the aqueous cleavage of the Si-N bond of Si(OSiH3)2(NH2)-NHSiH3 (a cluster model of silicon oxynitride) by HF with H3O⁺, 3 further explicit waters, etchant at 1 mol/L, its parts already together, associative path
functional: ωB97M-V/C-PCM//B3LYP-D4
remark: this method missed its lab check
Gibbs energy of the third intermediate relative to the separated reactants (adduct, 25 °C): -81.7 kJ/mol
Gibbs energy of the fourth transition state relative to the separated reactants (Si-N breaks, 25 °C): -48.4 kJ/mol
Gibbs energy of the product complex relative to the separated reactants (25 °C): -112.6 kJ/mol

Si–O bond cleavage in the silicon oxynitride cluster model Si(NH2)2(OH)-OSiH3 by HF together with H3O⁺ in aqueous solution, reactants plus 3 explicit H2O, preformed etchant complex conc. 1 M, associative mechanism
functional: LC-ωPBE-D3(BJ)/SMD//B3LYP-D4
remark: this method missed its lab check
Gibbs energy of the third intermediate relative to the separated reactants (adduct, 25 °C): -111.0 kJ/mol
Gibbs energy of the fourth intermediate relative to the separated reactants (adduct, 25 °C): -81.7 kJ/mol
Gibbs energy of the fifth intermediate relative to the separated reactants (adduct, 25 °C): -86.8 kJ/mol
Gibbs energy of the sixth transition state relative to the separated reactants (Si-O breaks, 25 °C): -69.4 kJ/mol
Gibbs energy of the product complex relative to the separated reactants (25 °C): -99.8 kJ/mol

the aqueous cleavage of the Si-O bond of Si(OSiH3)2F-OSiH3 (a cluster model of SiO2) by F⁻ with NH4⁺, 3 further explicit waters, etchant at 1 mol/L, its parts already together, associative path
functional: LC-ωPBE-D3(BJ)/SMD//B3LYP-D4
remark: this method missed its lab check
Gibbs energy of the third intermediate relative to the separated reactants (adduct, 25 °C): 55.5 kJ/mol
Gibbs energy of the fourth intermediate relative to the separated reactants (adduct, 25 °C): 53.7 kJ/mol
Gibbs energy of the fourth transition state relative to the separated reactants (Si-O breaks, 25 °C): 65.6 kJ/mol
Gibbs energy of the product complex relative to the separated reactants (25 °C): 23.9 kJ/mol

HF-induced splitting of the Si–N bond in a water-solvated silicon nitride cluster (Si(NH2)3-NHSi(OH)3), associative attack at 1 molar etchant, with 3 more water molecules included explicitly
functional: ωB97M-V/C-PCM//B3LYP-D4
remark: this method missed its lab check
Gibbs energy of the third intermediate relative to the separated reactants (adduct, 25 °C): -15.8 kJ/mol
Gibbs energy of the fourth transition state relative to the separated reactants (Si-N breaks, 25 °C): -13.3 kJ/mol
Gibbs energy of the product complex relative to the separated reactants (25 °C): -88.1 kJ/mol

aqueous cleavage of the Si-N bond of Si(NHSiH3)3-NH2 (a cluster model of silicon nitride) by HO2⁻ (keeping its O-O bond), associative attack at 1 molar etchant, with 3 more water molecules included explicitly
functional: PBE0-D3(BJ)/SMD//B3LYP-D4
remark: this method missed its lab check
Gibbs energy of the third intermediate relative to the separated reactants (adduct, 25 °C): 33.2 kJ/mol
Gibbs energy of the fourth transition state relative to the separated reactants (Si-N breaks, 25 °C): 43.2 kJ/mol
Gibbs energy of the product complex relative to the separated reactants (25 °C): -21.3 kJ/mol

breaking of the Zr-O bond in a cluster model of ZrO2, Zr(OH)3-OZr(OH)3, on reaction with H3PO4 in the aqueous phase, pathway with the entering group first bound to the metal, at 1 M etchant with 3 more explicit waters
functional: r2SCAN-D4/SMD//B3LYP-D4
remark: this method missed its lab check; includes the metal's uptake of water; the metal may hold too few waters; forms with a further bridge, which can be much lower, were left out
Gibbs energy of the third intermediate relative to the separated reactants (with the bond whole and a new group other than water on the metal, 25 °C): -97.9 kJ/mol
Gibbs energy of the fourth intermediate relative to the separated reactants (with the bond whole and a new group other than water on the metal, 25 °C): -117.7 kJ/mol
Gibbs energy of the fifth transition state relative to the separated reactants (Zr-O breaks, 25 °C): -58.0 kJ/mol
Gibbs energy of the product complex relative to the separated reactants (25 °C): -89.6 kJ/mol

hydrolysis of Si(NH2)2(OH)-OSiH3 (a SiON cluster model) at the Si-O bond by liquid water, model with 3 extra explicit waters, reacting associatively in pure water
functional: ωB97M-V/SMD//B3LYP-D4
remark: this method missed its lab check
Gibbs energy of the third intermediate relative to the separated reactants (adduct, 25 °C): -26.0 kJ/mol
Gibbs energy of the fourth transition state relative to the separated reactants (Si-O breaks, 25 °C): 32.8 kJ/mol
Gibbs energy of the product complex relative to the separated reactants (25 °C): -17.1 kJ/mol

the aqueous cleavage of the Si-O bond of SiF3-OSiH3 (a cluster model of SiO2) by HCl, 3 further explicit waters, etchant at 1 mol/L, its parts already together, associative path
functional: r2SCAN-D4/SMD//B3LYP-D4
remark: this method missed its lab check
Gibbs energy of the third intermediate relative to the separated reactants (adduct, 25 °C): 54.4 kJ/mol
Gibbs energy of the fourth transition state relative to the separated reactants (Si-O breaks and H transfer, 25 °C): 79.3 kJ/mol
Gibbs energy of the product complex relative to the separated reactants (25 °C): 52.1 kJ/mol